Simulation summary

the ion-pair process e⁻ + Mo(C2H4)(CO)2 → [Mo(CO)2]⁻ + [C2H4]⁺ + e⁻ (gas phase) was studied in ωB97M-V//ωB97X-D3(BJ) (remark: not checked against measurements), where its thermochemical threshold energy at 0 K equals 11.01 eV.

the gas-phase ion-pair formation e⁻ + SiF3(NEtMe) → SiF3⁻ + NEtMe⁺ (rearranged) + e⁻ was studied in PBE0-D3(BJ)//ωB97X-D3(BJ) (remark: not checked against measurements), where its thermochemical threshold energy at 0 K equals 7.28 eV.

Within ωB97M-V//ωB97X-D3(BJ), the gas-phase dissociative electron attachment e⁻ + GaF3(NCMe) → GaF3⁻ + MeCN (NCMe: acetonitrile) (remark: not checked against measurements) is found to have a thermochemical threshold energy at 0 K of -0.70 eV.

SiF2Cl⁻ formation by electron attachment to gas-phase SiF2ClBr with loss of a neutral bromine atom was studied in r2SCAN-D4//ωB97X-D3(BJ) (remark: not checked against measurements), where its thermochemical threshold energy at 0 K equals 1.67 eV.

Within ωB97M-V//ωB97X-D3(BJ), the gas-phase ion-pair formation e⁻ + AlMe(NMe2)2 → Al(NMe2)2⁺ + CH3⁻ + e⁻ (remark: not checked against measurements) is found to have a thermochemical threshold energy at 0 K of 9.83 eV.

the gas-phase dissociative ionization e⁻ + Hthd → (CH3)3CCCHC(O)C(CH3)3⁺ + OH + 2 e⁻ (parent molecule: 2,2,6,6-tetramethyl-3,5-heptanedione (enol)) was studied in ωB97M-V//ωB97X-D3(BJ), where its thermochemical threshold energy at 0 K equals 12.03 eV.

the gas-phase ion-pair formation e⁻ + GeMe2Cl → GeMe2⁺ + Cl⁻ + e⁻ was studied in B2GP-PLYP-D3(BJ)//ωB97X-D3(BJ) (remark: not checked against measurements), where its thermochemical threshold energy at 0 K equals 7.45 eV.

the reaction CoCl2(C2H4)(g) + e⁻ → CoCl2⁺(g) + C2H4(g) + 2e⁻ was studied in PBE0-D3(BJ)//ωB97X-D3(BJ) (remark: not checked against measurements), where its thermochemical threshold energy at 0 K equals 10.99 eV.

Within r2SCAN-D4//ωB97X-D3(BJ), the gas-phase dissociative ionization e⁻ + Si(NEtMe)(OMe)2 → Si(NEtMe)(OMe) + OCH3⁺ (rearranged) + 2 e⁻ (remark: not checked against measurements) is found to have a thermochemical threshold energy at 0 K of 10.25 eV.

Within PBE0-D3(BJ)//ωB97X-D3(BJ), the NH2⁺ + GeF + 2e⁻ fragmentation channel of gas-phase GeF(NH2) under electron impact (remark: not checked against measurements) is found to have a thermochemical threshold energy at 0 K of 14.88 eV.

the gas-phase ion-pair formation e⁻ + MoCpMe → MoCp⁺ + CH3⁻ + e⁻ was studied in ωB97M-V//ωB97X-D3(BJ) (remark: not checked against measurements), where its thermochemical threshold energy at 0 K equals 8.73 eV.

the gas-phase electron-impact dissociative ionization e + SbO2(OH) → SbO(OH)⁺ + O + 2e was studied in B2GP-PLYP-D3(BJ)//ωB97X-D3(BJ) (remark: not checked against measurements), where its thermochemical threshold energy at 0 K equals 12.07 eV.